VCrMnSi(1 1 0) surface (F4̄3m, cubic), 6.0 Å thick film / DFT (PBEsol) (remark: doubtful) / density of electronic states g(E) within roughly 0.2 eV on either side of the Fermi level 0.876 states/eV per atom / spin polarization around the Fermi energy 6.30 % / maximum atom-resolved spin moment 1.992 μ_B
Sc₇Rh₂Se₂, (010) thin film, slab thickness of about 14 Å, indexed in the ordered cell, Rh atoms nearest the surface replaced with Ir / DFT (r2SCAN) / density of electronic states g(E) within roughly 0.2 eV on either side of the Fermi level 0.848 states/eV per atom
Zr₄NbZn₅(1 1 0) surface (P4/mmm, tetragonal), 9.5 Å thick film / HSEsol / density of electronic states g(E) within roughly 0.2 eV on either side of the Fermi level 0.575 states/eV per atom
Pt₃Cu₂ (P4/m, tetragonal) / rev-vdW-DF2 / density of electronic states g(E) within roughly 0.2 eV on either side of the Fermi level 1.038 states/eV per atom
NbMo, (110) thin film, ~9 Å thick / WC / density of electronic states g(E) within roughly 0.2 eV on either side of the Fermi level 0.925 states/eV per atom
Hf₃Fe₂In(1 0 1) surface (P4/mmm, tetragonal), 11.7 Å thick film / r²SCAN+rVV10 / density of electronic states g(E) within roughly 0.2 eV on either side of the Fermi level 0.664 states/eV per atom
Mg₄PdAu₂, (0001) thin film, slab thickness of about 15 Å, indexed in the ordered cell, Mg atoms nearest the surface replaced with Al / DFT (PBEsol) / density of electronic states g(E) within roughly 0.2 eV on either side of the Fermi level 0.304 states/eV per atom
TiAl₂(0 0 1) surface (I4₁/amd, tetragonal), 6.0 Å thick film / r²SCAN+rVV10 / density of electronic states g(E) within roughly 0.2 eV on either side of the Fermi level 0.390 states/eV per atom
ZrTaW₂C₄(0 0 1) surface (P2₁/m, monoclinic), 9.0 Å thick film / DFT (r2SCAN) / density of electronic states g(E) within roughly 0.2 eV on either side of the Fermi level 0.398 states/eV per atom
MgHf2Ni4Al (P-3m1), (10-10) surface, 7.1 Å film / DFT (PBEsol) / density of electronic states g(E) within roughly 0.2 eV on either side of the Fermi level 0.614 states/eV per atom
Rh₂Pt₅(0 0 1) surface (C2/m, monoclinic), 18.2 Å thick film / DFT (PBEsol) / density of electronic states g(E) within roughly 0.2 eV on either side of the Fermi level 1.845 states/eV per atom
Y₄PdCu₂Zn, (112̄0) thin film, slab thickness ca. 7 Å, Miller indices {110} in the underlying cubic lattice, Li substitution at the outermost Cu positions / DFT (LDA) / density of electronic states g(E) within roughly 0.2 eV on either side of the Fermi level 1.026 states/eV per atom / maximum atom-resolved spin moment 0.001 μ_B
MgMo₄Ir₅(1 1 0) surface (P4/mmm, tetragonal), 5.9 Å thick film / DFT (r2SCAN) / density of electronic states g(E) within roughly 0.2 eV on either side of the Fermi level 0.845 states/eV per atom
AuCu3-type UAl₃(1 1 1) surface, 12.2 Å thick film / PBEsol+SOC (remark: not the ground state; doubtful) / density of electronic states g(E) within roughly 0.2 eV on either side of the Fermi level 1.823 states/eV per atom / maximum atom-resolved spin moment 1.804 μ_B / largest single-atom μ_orb (magnitude) 2.371 μ_B
Sc₂BiO(0 0 1) surface (P4/nmm, tetragonal), 8.3 Å thick film / DFT (LDA) / density of electronic states g(E) within roughly 0.2 eV on either side of the Fermi level 0.786 states/eV per atom
SrCuZnGe₂, (100) thin film, ca. 9 Å thick, in the ordered crystal's own setting / DFT (r2SCAN) / density of electronic states g(E) within roughly 0.2 eV on either side of the Fermi level 0.417 states/eV per atom
ZrPd₂Ag(1 1 0) surface (P4/mmm, tetragonal), 4.8 Å thick film / DFT (PBEsol) / density of electronic states g(E) within roughly 0.2 eV on either side of the Fermi level 0.396 states/eV per atom
Ni₂As(1 1 1) surface (Fm3̄m, cubic), 9.3 Å thick film / DFT (PBEsol) / density of electronic states g(E) within roughly 0.2 eV on either side of the Fermi level 0.796 states/eV per atom
AuAl (P4/nmm, tetragonal) / DFT (LDA) / density of electronic states g(E) within roughly 0.2 eV on either side of the Fermi level 0.281 states/eV per atom / average band velocity magnitude at EF 8.138 10⁵ m/s
SrLa4Te5 (I4/mmm), (100) surface, 9.1 Å film / DFT (PBEsol) / density of electronic states g(E) within roughly 0.2 eV on either side of the Fermi level 0.710 states/eV per atom
Ti₃Sn₂N₅(1 0 0) surface (C2/m, monoclinic), 15.0 Å thick film / DFT (PBEsol) / density of electronic states g(E) within roughly 0.2 eV on either side of the Fermi level 0.228 states/eV per atom
Pd₃Ag₄ (Immm, orthorhombic) / hybrid DFT (HSE06) / density of electronic states g(E) within roughly 0.2 eV on either side of the Fermi level 0.220 states/eV per atom
LaRh₂SbAs(1 0 0) surface (P4/nmm, tetragonal), 8.8 Å thick film / DFT (r2SCAN) / density of electronic states g(E) within roughly 0.2 eV on either side of the Fermi level 0.534 states/eV per atom
NiSe (R3̄m, rhombohedral) / OFR2 / density of electronic states g(E) within roughly 0.2 eV on either side of the Fermi level 0.756 states/eV per atom / average band velocity magnitude at EF 4.061 10⁵ m/s